DFT results

- Ni2 Si2 Sr1 [I4/mmm]: SevenNet-0 (machine-learned potential) volume 16.7 A^3/atom